Al1 B2 Ir5 La2 (space group No. 127) / r²SCAN / Drude plasma frequency: 3.48 eV / rms band velocity at the Fermi level: 5.27 ×10⁵ m/s / interconnect figure of merit ρλ: 22.6 ×10⁻¹⁶ Ω m² / ħω_p,min: 3.14 eV / Drude plasma energy (maximum over directions): 4.08 eV / ρ0λ along the best axis: 14.0 ×10⁻¹⁶ Ω m²
Ca8IrPt2 (space group Cm) / r²SCAN / Drude plasma frequency: 2.01 eV / rms band velocity at the Fermi level: 3.27 ×10⁵ m/s / interconnect figure of merit ρλ: 41.9 ×10⁻¹⁶ Ω m² / ħω_p,min: 1.76 eV / Drude plasma energy (maximum over directions): 2.33 eV / ρ0λ along the best axis: 31.6 ×10⁻¹⁶ Ω m²
SrCaAgTe3 (space group Cmcm) / r2SCAN+rVV10 / Drude plasma frequency: 2.08 eV / rms band velocity at the Fermi level: 3.13 ×10⁵ m/s / interconnect figure of merit ρλ: 36.8 ×10⁻¹⁶ Ω m² / ħω_p,min: 1.71 eV / Drude plasma energy (maximum over directions): 2.42 eV / ρ0λ along the best axis: 27.3 ×10⁻¹⁶ Ω m²
Au2 Ga1 Pd6 (space group No. 136) / r²SCAN / Drude plasma frequency: 4.28 eV / rms band velocity at the Fermi level: 4.81 ×10⁵ m/s / interconnect figure of merit ρλ: 15.4 ×10⁻¹⁶ Ω m² / ħω_p,min: 3.54 eV / Drude plasma energy (maximum over directions): 4.60 eV / ρ0λ along the best axis: 13.9 ×10⁻¹⁶ Ω m²
Ag1 La1 Mg11 (space group No. 12) / r²SCAN / Drude plasma frequency: 3.90 eV / rms band velocity at the Fermi level: 5.83 ×10⁵ m/s / interconnect figure of merit ρλ: 20.6 ×10⁻¹⁶ Ω m² / ħω_p,min: 3.20 eV / Drude plasma energy (maximum over directions): 4.91 eV / ρ0λ along the best axis: 13.8 ×10⁻¹⁶ Ω m²
Bi3 La6 Se1 Te2 (space group No. 12) / r2SCAN+rVV10 / Drude plasma frequency: 3.07 eV / rms band velocity at the Fermi level: 5.20 ×10⁵ m/s / interconnect figure of merit ρλ: 28.3 ×10⁻¹⁶ Ω m² / ħω_p,min: 2.91 eV / Drude plasma energy (maximum over directions): 3.33 eV / ρ0λ along the best axis: 24.5 ×10⁻¹⁶ Ω m²
Nb1 Pt9 V2 (space group No. 123) / r²SCAN / Drude plasma frequency: 2.93 eV / rms band velocity at the Fermi level: 3.11 ×10⁵ m/s / interconnect figure of merit ρλ: 21.1 ×10⁻¹⁶ Ω m² / ħω_p,min: 2.34 eV / Drude plasma energy (maximum over directions): 3.18 eV / ρ0λ along the best axis: 18.8 ×10⁻¹⁶ Ω m²
S4 Sn1 Ta1 (space group No. 12) / r2SCAN+rVV10 / Drude plasma frequency: 3.03 eV / rms band velocity at the Fermi level: 4.13 ×10⁵ m/s / interconnect figure of merit ρλ: 25.4 ×10⁻¹⁶ Ω m² / ħω_p,min: 0.96 eV / Drude plasma energy (maximum over directions): 3.74 eV / ρ0λ along the best axis: 16.5 ×10⁻¹⁶ Ω m²
perovskite-type LaRh₃B / r²SCAN / Drude plasma frequency: 3.84 eV / rms band velocity at the Fermi level: 3.85 ×10⁵ m/s / interconnect figure of merit ρλ: 15.8 ×10⁻¹⁶ Ω m² / current spin polarisation P: -24 %
La3Cu4Ga2 (space group C2/m) / r²SCAN / Drude plasma frequency: 3.23 eV / rms band velocity at the Fermi level: 3.41 ×10⁵ m/s / interconnect figure of merit ρλ: 18.3 ×10⁻¹⁶ Ω m² / ħω_p,min: 2.58 eV / Drude plasma energy (maximum over directions): 3.63 eV / ρ0λ along the best axis: 15.2 ×10⁻¹⁶ Ω m²
Co4 Ga9 Zr11 (space group No. 65) / r²SCAN / Drude plasma frequency: 2.40 eV / rms band velocity at the Fermi level: 3.08 ×10⁵ m/s / interconnect figure of merit ρλ: 28.4 ×10⁻¹⁶ Ω m² / ħω_p,min: 1.23 eV / Drude plasma energy (maximum over directions): 3.53 eV / ρ0λ along the best axis: 13.9 ×10⁻¹⁶ Ω m²
Ba2Pd8As (space group Amm2) / r²SCAN / Drude plasma frequency: 2.83 eV / rms band velocity at the Fermi level: 3.70 ×10⁵ m/s / interconnect figure of merit ρλ: 23.8 ×10⁻¹⁶ Ω m² / ħω_p,min: 1.69 eV / Drude plasma energy (maximum over directions): 3.43 eV / ρ0λ along the best axis: 16.2 ×10⁻¹⁶ Ω m²
Al2 Ni1 Pt3 (space group No. 65) / r²SCAN / Drude plasma frequency: 4.28 eV / rms band velocity at the Fermi level: 5.04 ×10⁵ m/s / interconnect figure of merit ρλ: 14.5 ×10⁻¹⁶ Ω m² / ħω_p,min: 3.28 eV / Drude plasma energy (maximum over directions): 5.38 eV / ρ0λ along the best axis: 10.2 ×10⁻¹⁶ Ω m²
Fe1 Mn3 Ti2 (space group No. 166) / r²SCAN / Drude plasma frequency: 2.83 eV / rms band velocity at the Fermi level: 2.98 ×10⁵ m/s / interconnect figure of merit ρλ: 21.4 ×10⁻¹⁶ Ω m² / ħω_p,min: 2.78 eV / Drude plasma energy (maximum over directions): 2.91 eV / ρ0λ along the best axis: 20.2 ×10⁻¹⁶ Ω m²
Sc2NiAl (space group Pmm2) / r²SCAN / Drude plasma frequency: 3.53 eV / rms band velocity at the Fermi level: 4.48 ×10⁵ m/s / interconnect figure of merit ρλ: 18.3 ×10⁻¹⁶ Ω m² / ħω_p,min: 2.16 eV / Drude plasma energy (maximum over directions): 4.69 eV / ρ0λ along the best axis: 11.0 ×10⁻¹⁶ Ω m²
B4 Ir3 Rh2 Y2 (space group No. 69) / r²SCAN / Drude plasma frequency: 3.14 eV / rms band velocity at the Fermi level: 3.98 ×10⁵ m/s / interconnect figure of merit ρλ: 21.7 ×10⁻¹⁶ Ω m² / ħω_p,min: 2.70 eV / Drude plasma energy (maximum over directions): 3.77 eV / ρ0λ along the best axis: 15.7 ×10⁻¹⁶ Ω m²
YPtCrO6 (space group P-31c) / r²SCAN / Drude plasma frequency: 0.69 eV / rms band velocity at the Fermi level: 0.79 ×10⁵ m/s / interconnect figure of merit ρλ: 88.1 ×10⁻¹⁶ Ω m² / ħω_p,min: 0.66 eV / Drude plasma energy (maximum over directions): 0.74 eV / ρ0λ along the best axis: 78.9 ×10⁻¹⁶ Ω m²
ZrNb7 (space group R-3m) / r²SCAN / Drude plasma frequency: 6.95 eV / rms band velocity at the Fermi level: 4.71 ×10⁵ m/s / interconnect figure of merit ρλ: 5.19 ×10⁻¹⁶ Ω m² / ħω_p,min: 6.90 eV / Drude plasma energy (maximum over directions): 6.97 eV / ρ0λ along the best axis: 5.16 ×10⁻¹⁶ Ω m²
Cr1 Cu5 Pt6 (space group No. 71) / r²SCAN / Drude plasma frequency: 3.35 eV / rms band velocity at the Fermi level: 3.14 ×10⁵ m/s / interconnect figure of merit ρλ: 16.2 ×10⁻¹⁶ Ω m² / ħω_p,min: 3.16 eV / Drude plasma energy (maximum over directions): 3.69 eV / ρ0λ along the best axis: 13.3 ×10⁻¹⁶ Ω m²
Ag2 Ca3 Pd1 (space group No. 123) / r²SCAN / Drude plasma frequency: 5.55 eV / rms band velocity at the Fermi level: 7.10 ×10⁵ m/s / interconnect figure of merit ρλ: 12.9 ×10⁻¹⁶ Ω m² / ħω_p,min: 5.40 eV / Drude plasma energy (maximum over directions): 5.62 eV / ρ0λ along the best axis: 12.3 ×10⁻¹⁶ Ω m²
CaMgZn (space group P4/nmm) / r²SCAN / Drude plasma frequency: 5.52 eV / rms band velocity at the Fermi level: 7.34 ×10⁵ m/s / interconnect figure of merit ρλ: 12.4 ×10⁻¹⁶ Ω m² / ħω_p,min: 3.60 eV / Drude plasma energy (maximum over directions): 6.26 eV / ρ0λ along the best axis: 9.73 ×10⁻¹⁶ Ω m²
Co4 Ga1 Ti3 (space group No. 166) / r²SCAN / Drude plasma frequency: 2.38 eV / rms band velocity at the Fermi level: 3.16 ×10⁵ m/s / interconnect figure of merit ρλ: 29.0 ×10⁻¹⁶ Ω m² / ħω_p,min: 2.29 eV / Drude plasma energy (maximum over directions): 2.57 eV / ρ0λ along the best axis: 25.2 ×10⁻¹⁶ Ω m²
Co1 Ge4 Y2 (space group No. 38) / r²SCAN / Drude plasma frequency: 3.69 eV / rms band velocity at the Fermi level: 4.77 ×10⁵ m/s / interconnect figure of merit ρλ: 17.9 ×10⁻¹⁶ Ω m² / ħω_p,min: 2.37 eV / Drude plasma energy (maximum over directions): 4.48 eV / ρ0λ along the best axis: 12.4 ×10⁻¹⁶ Ω m²
Ca3 Mg1 Pd8 (space group No. 160) / r²SCAN / Drude plasma frequency: 3.78 eV / rms band velocity at the Fermi level: 4.13 ×10⁵ m/s / interconnect figure of merit ρλ: 15.1 ×10⁻¹⁶ Ω m² / ħω_p,min: 3.74 eV / Drude plasma energy (maximum over directions): 3.80 eV / ρ0λ along the best axis: 14.9 ×10⁻¹⁶ Ω m²
Ag2 Ca1 Ga4 (space group No. 12) / r²SCAN / Drude plasma frequency: 5.36 eV / rms band velocity at the Fermi level: 7.74 ×10⁵ m/s / interconnect figure of merit ρλ: 14.2 ×10⁻¹⁶ Ω m² / ħω_p,min: 4.71 eV / Drude plasma energy (maximum over directions): 6.26 eV / ρ0λ along the best axis: 11.4 ×10⁻¹⁶ Ω m²
Au2 Ca1 In1 Zn2 (space group No. 164) / r²SCAN / Drude plasma frequency: 6.77 eV / rms band velocity at the Fermi level: 10.8 ×10⁵ m/s / interconnect figure of merit ρλ: 12.0 ×10⁻¹⁶ Ω m² / ħω_p,min: 5.09 eV / Drude plasma energy (maximum over directions): 7.47 eV / ρ0λ along the best axis: 10.3 ×10⁻¹⁶ Ω m²
Y2Au5Ga3 (space group Cmc21) / r²SCAN / Drude plasma frequency: 3.36 eV / rms band velocity at the Fermi level: 4.50 ×10⁵ m/s / interconnect figure of merit ρλ: 21.4 ×10⁻¹⁶ Ω m² / ħω_p,min: 2.34 eV / Drude plasma energy (maximum over directions): 4.13 eV / ρ0λ along the best axis: 14.5 ×10⁻¹⁶ Ω m²
Y2Rh4Ga3Ge (space group P-4m2) / r²SCAN / Drude plasma frequency: 3.89 eV / rms band velocity at the Fermi level: 4.47 ×10⁵ m/s / interconnect figure of merit ρλ: 16.0 ×10⁻¹⁶ Ω m² / ħω_p,min: 2.89 eV / Drude plasma energy (maximum over directions): 4.30 eV / ρ0λ along the best axis: 13.0 ×10⁻¹⁶ Ω m²
Al1 Au1 Ca1 Mg1 (space group No. 36) / r²SCAN / Drude plasma frequency: 4.52 eV / rms band velocity at the Fermi level: 6.47 ×10⁵ m/s / interconnect figure of merit ρλ: 16.6 ×10⁻¹⁶ Ω m² / ħω_p,min: 3.70 eV / Drude plasma energy (maximum over directions): 5.11 eV / ρ0λ along the best axis: 13.5 ×10⁻¹⁶ Ω m²
Al1 Ru2 Sc1 (space group No. 123) / r²SCAN / Drude plasma frequency: 6.04 eV / rms band velocity at the Fermi level: 4.79 ×10⁵ m/s / interconnect figure of merit ρλ: 7.30 ×10⁻¹⁶ Ω m² / ħω_p,min: 5.94 eV / Drude plasma energy (maximum over directions): 6.25 eV / ρ0λ along the best axis: 6.91 ×10⁻¹⁶ Ω m²
Au1 Cu4 Zn5 (space group No. 123) / r²SCAN / Drude plasma frequency: 8.43 eV / rms band velocity at the Fermi level: 12.4 ×10⁵ m/s / interconnect figure of merit ρλ: 8.83 ×10⁻¹⁶ Ω m² / ħω_p,min: 7.80 eV / Drude plasma energy (maximum over directions): 8.73 eV / ρ0λ along the best axis: 8.12 ×10⁻¹⁶ Ω m²
Cu2 Mg3 Pt1 (space group No. 164) / r²SCAN / Drude plasma frequency: 7.07 eV / rms band velocity at the Fermi level: 9.98 ×10⁵ m/s / interconnect figure of merit ρλ: 10.1 ×10⁻¹⁶ Ω m² / ħω_p,min: 6.94 eV / Drude plasma energy (maximum over directions): 7.14 eV / ρ0λ along the best axis: 9.91 ×10⁻¹⁶ Ω m²